{"compound": "ordered SrZr0.5Ti0.5O3", "space_group": "P4mm, tetragonal", "method": "mBJ", "calculated minimum vertical band gap [eV]": 3.328}
{"compound": "B2 sodium chloride", "lab value": "NaCl (Fm-3m): band gap 9.0 eV", "method": "HSE06@PBE", "calculated minimum vertical band gap [eV]": 5.734}